DFT results

At the HSE06 level, a defect pair of interstitial hydrogen and a magnesium-for-hafnium substitution in monoclinic HfO₂ (P2₁/c) (charge 0, spin 1/2, about C1 symmetry, nucleus: Hf with 7 O at 2.06 to 2.17 Å, 2.06 Å from the atom with the most spin) (remark: this charge is never the stable one; the isotropic part lacks core polarization) shows an isotropic ¹⁷⁷Hf hyperfine coupling a of -23.3 MHz and an axial ¹⁷⁷Hf hyperfine coupling b (A∥ = a + 2b) of 0.73 MHz.

At the r²SCAN on HSE06 geometries level, a defect pair of a vacancy on the oxygen sublattice and a vacancy on the hafnium sublattice in zircon-type HfSiO₄ (charge -3, spin 1/2, about Cs symmetry, nucleus: Hf with 7 O at 1.97 to 2.28 Å, 3.11 Å from the atom with the most spin) (remark: the isotropic part lacks core polarization) shows an isotropic ¹⁷⁷Hf hyperfine coupling a of 2.72 MHz and an axial ¹⁷⁷Hf hyperfine coupling b (A∥ = a + 2b) of 2.41 MHz.

According to DD-PBE0 on HSE06 geometries, a nitrogen-for-oxygen substitution in ordered Hf₀.₅Zr₀.₅O₂ (Pc) (polar orthorhombic phase, Hf and Zr in alternate (001) planes, charge 0, spin 1/2, on the O site with 2 Hf and 1 Zr at a mean 2.11 Å, about C1 symmetry, nucleus: Hf with 6 O at 2.04 to 2.24 Å and 1 N at 2.18 Å, 2.18 Å from the atom with the most spin) (remark: this charge is never the stable one; the isotropic part lacks core polarization) has an isotropic ¹⁷⁷Hf hyperfine coupling a of -17.7 MHz and an axial ¹⁷⁷Hf hyperfine coupling b (A∥ = a + 2b) of -0.66 MHz.